First-principles data

monoclinic YLu₃Zn₄P₄O₄ (space group Pm, monoclinic) / GGA-PBEsol / harmonic average of the effective mass of holes over crystal directions: 0.340 m0 / mixing enthalpy with respect to R3̄m LuZnPO and R3̄m YZnPO: 0.384 meV per atom
tetragonal CuAlTeS (space group P4̄, tetragonal) / GGA-PBEsol (remark: doubtful) / harmonic average of the effective mass of holes over crystal directions: 0.335 m0
ScBiSe3 (space group P21/m) / DFT-LDA / harmonic average of the effective mass of holes over crystal directions: 0.511 m0
monoclinic TiSn₃S₈ (space group P2/m, monoclinic) / r²SCAN+D3(BJ) / harmonic average of the effective mass of holes over crystal directions: 0.880 m0